Computed values

BeSnAsP in Cc; HSE06; calculated lowest direct bandgap 1.55 eV; bandgap calculated with spin–orbit coupling (SOC) 1.33 eV